r2SCAN+rVV10 gives α-quartz SiO2(0001) with 9.7 F per nm², after replacing 1.4 O per nm² by 2 F each (1.44 nm² cell) (remark: from a provisional projection) an arithmetic mean of the F-Si ICOHP over added F atoms bonded to 1 Si of -9.19 eV and a mean ICOBI per F–Si bond, added F with 1 Si neighbours of 0.68.